Simulation summary

Within RPBE ΔSCF on r²SCAN+rVV10 geometries, a surface Ru atom (bonded to 9 Ru, and to N of the adsorbate; 1.2 Å below the adsorbate-free surface's top heavy atom) beside intact adsorbed MeNH2 on Ru(0001), with a quarter layer of O in hcp hollows (2×2) (coverage 0.99 per nm²) (remark: its lab check passed, but had no case like this) is found to have a Ru 3d5/2 core-level binding energy (CLBE, Fermi-level reference, aligned to one measured peak) of 279.74 eV and a Ru 3d5/2 relative binding energy (substrate line set to zero) of -0.26 eV.